formula  symmetry  system  functional  remark  result
rhombohedral dititanium nitride (Ti₂N)  R-3m, rhombohedral  (11-20)-oriented surface, 7.5 Å slab  DFT (PBEsol)  -  electronic density of states near the Fermi level (within about 0.2 eV) 0.987 states/eV per atom
rhombohedral Ti₂CN  R-3m, rhombohedral  -  DFT (PBE)  -  electronic density of states near the Fermi level (within about 0.2 eV) 0.325 states/eV per atom; mean Fermi velocity ⟨vF⟩ 6.093 10⁵ m/s
NiSb2  Pnnm  (001) surface, 11.7 Å film  DFT-LDA  -  electronic density of states near the Fermi level (within about 0.2 eV) 0.530 states/eV per atom
monoclinic HfTeS₂  P2₁/m, monoclinic  -  PBE+D3(BJ)  doubtful: the k-mesh, or the interpolation on it, may be too coarse  electronic density of states near the Fermi level (within about 0.2 eV) 0.069 states/eV per atom
monoclinic Sn₂TeS₂Se  Cm, monoclinic  two-dimensional (2D) nanosheet, 2-layer slab  PBE+D3(BJ)  -  electronic density of states near the Fermi level (within about 0.2 eV) 0.127 states/eV per atom
HfTa4C5  C2/m  (100) surface, 18.2 Å film  r2SCAN meta-GGA  -  electronic density of states near the Fermi level (within about 0.2 eV) 0.298 states/eV per atom
rhombohedral copper indium oxide (CuInO₂)  R3m, rhombohedral  (11-20)-oriented surface, 5.1 Å slab  PW91  -  electronic density of states near the Fermi level (within about 0.2 eV) 0.464 states/eV per atom
hexagonal molybdenum phosphide (MoP)  P-6m2, hexagonal  (11-20)-oriented surface, 6.5 Å slab  DFT (PBE)  -  electronic density of states near the Fermi level (within about 0.2 eV) 0.759 states/eV per atom
trigonal Li₂ZnSi₃ (11-20) surface  P3m1, trigonal  8.1 Å slab  optB86b-vdW  -  electronic density of states near the Fermi level (within about 0.2 eV) 0.274 states/eV per atom
face-centered cubic ruthenium  -  -  DFT (PBEsol)  -  electronic density of states near the Fermi level (within about 0.2 eV) 1.053 states/eV per atom; mean Fermi velocity ⟨vF⟩ 6.968 10⁵ m/s
rhombohedral Zr₃Ta₂C₅  R-3m, rhombohedral  -  DFT (PBE)  -  electronic density of states near the Fermi level (within about 0.2 eV) 0.290 states/eV per atom; Voigt–Reuss–Hill shear modulus 191.0 GPa; E_Hill 460.9 GPa; C11 506.4 GPa; C12 129.6 GPa; C13 148.3 GPa
orthorhombic CrMnAs₂ (010) surface  Pmc2₁, orthorhombic  6.1 Å slab  DFT (PBEsol)  -  electronic density of states near the Fermi level (within about 0.2 eV) 0.715 states/eV per atom; spin polarisation near the Fermi level 6.87 %
orthorhombic Zr₂TiC₃ (001) surface  Immm, orthorhombic  9.7 Å slab  DFT (PBEsol)  -  electronic density of states near the Fermi level (within about 0.2 eV) 0.247 states/eV per atom
Co2GeSi  C2/m  (100) surface, 5.8 Å film  r2SCAN meta-GGA  -  electronic density of states near the Fermi level (within about 0.2 eV) 0.697 states/eV per atom
trigonal HfZrNbN₃ (11-20) surface  P3m1, trigonal  8.0 Å slab  DFT (PBE)  -  electronic density of states near the Fermi level (within about 0.2 eV) 0.497 states/eV per atom
copper (Cu)  -  (111)-oriented surface, 4.1 Å slab  DFT (PBE)  -  electronic density of states near the Fermi level (within about 0.2 eV) 0.349 states/eV per atom
titanium hydride (TiH₂)  -  slab cut parallel to the (101) plane, ≈8-Å-thick layer  DFT (PBE)  -  electronic density of states near the Fermi level (within about 0.2 eV) 0.564 states/eV per atom
hexagonal TiNb₂MoN₄  P-6m2, hexagonal  -  r2SCAN meta-GGA  -  electronic density of states near the Fermi level (within about 0.2 eV) 0.494 states/eV per atom
orthorhombic PtNiGe₂  Pmn2₁, orthorhombic  -  DFT (PBEsol)  -  electronic density of states near the Fermi level (within about 0.2 eV) 0.303 states/eV per atom
orthorhombic LiYAlSi₂ (100) surface  Imm2, orthorhombic  4.0 Å slab  DFT (PBEsol)  -  electronic density of states near the Fermi level (within about 0.2 eV) 0.560 states/eV per atom
monoclinic TaTiS₂Se₂  C2/m, monoclinic  -  DFT (PBE)  -  electronic density of states near the Fermi level (within about 0.2 eV) 0.411 states/eV per atom
tetragonal SrAg₂Sn₂ (100) surface  I4/mmm, tetragonal  9.2 Å slab  DFT-LDA  doubtful  electronic density of states near the Fermi level (within about 0.2 eV) 0.461 states/eV per atom
O1-CoO2  P-3m1  sheet, 3 layers  r²SCAN+D3(BJ)  -  electronic density of states near the Fermi level (within about 0.2 eV) 0.656 states/eV per atom; spin polarisation near the Fermi level -97.55 %; maximum spin magnetic moment on a single atom 0.719 μB
rhombohedral PbSnSe₂Te  R3m, rhombohedral  two-dimensional (2D) nanosheet, 1-layer slab  rVV10  -  electronic density of states near the Fermi level (within about 0.2 eV) 0.454 states/eV per atom